Calculated properties

We ran PBEsol on rock-salt MgO with 1 Zr for Mg and 1 Mg vacancy in 16 formula units (lowest arrangement found, stress-free, space group I4/mmm, pseudocubic axes a ≤ b ≤ c) (remark: the same calculation in r2SCAN+rVV10 missed its lab check) and found that its a-axis soft-mode frequency is 254 cm^-1, its soft-mode frequency along the b axis is 254 cm^-1, its polar soft-mode frequency ω_SM along c is 275 cm^-1, its soft-mode share of the a-axis lattice permittivity is 0.13, its soft-mode fraction of the ionic dielectric constant along b is 0.13 and its fraction of the c-axis ionic permittivity due to the soft mode is 0.41.
When Li at the Sc position in ScAl7N8 [Cm, no. 8] (ordered alloy) is calculated with r2SCAN with HSE06 band edges (remark: the carriers may be the host's own; a charge may not be stable; the host's gap may be too narrow), the E(0/3+) - E_VBM is 0.32 eV and the E_CBM - E(0/3+) is 5.03 eV.
When cyclo[CCH(O)CHCHCH]* + * → cyclo[C(O)CCHCHCH]* + H* over Cu(111) is calculated with harmonic transition-state theory on rev-vdW-DF2 (remark: this method missed its lab check on barriers), the lg(k_fwd/s⁻¹) at 200 °C is 10.1, the lg(k_fwd/s⁻¹) at 300 °C is 10.7, the lg(k_fwd/s⁻¹) at 400 °C is 11.1 and the log₁₀(k_−1/s⁻¹), reverse step, per site with θ = 1 for each reacting adsorbate, T = 300 °C is 7.5.
When vacancy-compensated Mg-doped Pca2₁ HfO2, Mg on 6.25% of cation sites and vacancies on 3.12% of O sites (in-plane lattice fixed to the polar phase's (111) plane at +2% biaxial strain, most stable orientation of this phase, one Hf30Mg2O62 special quasirandom structure) is calculated with HSE06 on r2SCAN+rVV10 geometries (remark: not checked against measurements), the calculated energy band gap (counting any defect levels) is 5.63 eV.